According to DFT-PBEsol, Hg3Se2Te (P3m1) (lattice fixed to that of Cd3Se2Te) has a mean distance to the closest neighbouring atom of 2.669 Å and an average of the 4 shortest interatomic distances from the Hg site of 2.698 Å.
According to DFT-PBEsol, an isolated sheet of SnSeTe has a mean distance to the closest neighbouring atom of 2.854 Å, a vertical distance between the top and bottom atoms of 4.033 Å, an a-axis length of 3.663 Å and an average of the 6 shortest interatomic distances from the Sn site of 2.933 Å.
According to DFT-PBEsol, ordered Mg0.5Cd0.5Se (P3m1) (lattice fixed to that of MgCdS2) has a mean distance to the closest neighbouring atom of 2.470 Å and an average of the 4 shortest interatomic distances from the Se site of 2.488 Å.
At the DFT-PBE level, Ti3Pt (Pm-3n) (uniaxial [111] strain of +3%, laterally clamped) shows a mean distance to the closest neighbouring atom of 2.613 Å, a shortest Ti–X distance (X in the first shell) of 2.545 Å and a longest Ti–neighbour distance in the first coordination sphere of 3.161 Å.
At the DFT-r2SCAN level, ordered In0.4Ga0.6N (R3m) (shear strain of +1.5% between the [1-100] and [11-20] directions) shows a mean distance to the closest neighbouring atom of 1.994 Å, a shortest Ga–X distance (X in the first shell) of 1.922 Å and a longest Ga–neighbour distance in the first coordination sphere of 2.022 Å.
At the DFT-PBE level, GeSiN2O (Cc) (+1.5% biaxial (100) strain at constant perpendicular cell length) shows a mean distance to the closest neighbouring atom of 1.712 Å, a shortest O–X distance (X in the first shell) of 1.638 Å and a longest O–neighbour distance in the first coordination sphere of 1.783 Å.
According to DFT-PBEsol, BFN (P4/mmm) (+2.4% biaxial (001) strain at constant perpendicular cell length) has a mean distance to the closest neighbouring atom of 2.168 Å, a shortest O–X distance (X in the first shell) of 1.955 Å and a longest O–neighbour distance in the first coordination sphere of 2.176 Å.
According to DFT-PBEsol, VNb2CN2 (P-6m2) (lattice fixed to that of TaNb2CN2) has a mean distance to the closest neighbouring atom of 2.200 Å and an average of the 6 shortest interatomic distances from the V site of 2.152 Å.
According to DFT-PBE, Cd4Hg2SSe5 (P3m1) (+1.6% biaxial (11-20) strain at constant perpendicular cell length) has a mean distance to the closest neighbouring atom of 2.688 Å, a shortest Cd–X distance (X in the first shell) of 2.645 Å and a longest Cd–neighbour distance in the first coordination sphere of 2.726 Å.
At the DFT-PBE level, ordered Hf0.75Ti0.25N (Pm-3m) (lattice fixed to that of Hf3ZrN4) shows a mean distance to the closest neighbouring atom of 2.275 Å and an average of the 6 shortest interatomic distances from the Ti site of 2.275 Å.
At the DFT-PBEsol level, zinc-blende gallium(III) arsenide (shear strain of +3% between the [110] and [001] directions) shows a mean distance to the closest neighbouring atom of 2.436 Å, a shortest As–X distance (X in the first shell) of 2.436 Å and a longest As–neighbour distance in the first coordination sphere of 2.467 Å.
According to DFT-PBE, MgCo2Sn2S2 (C2/m) (-4.5% biaxial (001) strain at constant perpendicular cell length) has a mean distance to the closest neighbouring atom of 2.382 Å, a shortest Sn–X distance (X in the first shell) of 2.625 Å and a longest Sn–neighbour distance in the first coordination sphere of 2.969 Å.
At the DFT-PBEsol level, YB12 (Fm-3m) (on the lattice of ZrB12) shows a mean distance to the closest neighbouring atom of 1.770 Å and an average of the 24 shortest interatomic distances from the Y site of 2.737 Å.
At the DFT-PBEsol level, ScPtSb (F-43m) (lattice fixed to that of YPtSb) shows a mean distance to the closest neighbouring atom of 2.828 Å and an average of the 4 shortest interatomic distances from the Sc site of 2.828 Å.
At the DFT-PBEsol level, Li4Zr2SiGeO10 (P-4m2) (lattice fixed to that of Li4Ti2SiGeO10) shows a mean distance to the closest neighbouring atom of 1.799 Å and an average distance from the Zr site to its first coordination shell of 1.897 Å.
At the DFT-PBEsol level, NiSi3P4 (I-42m) (+1.5% biaxial (110) strain at constant perpendicular cell length) shows a mean distance to the closest neighbouring atom of 2.209 Å, a shortest P–X distance (X in the first shell) of 2.160 Å and a longest P–neighbour distance in the first coordination sphere of 2.309 Å.